Na₅NpO₆ [C2/m, No. 12], neutral Na vacancy (site 2 of 3), pure-element reservoirs, 36-atom supercell by r²SCAN -> defect formation energy 4.28 eV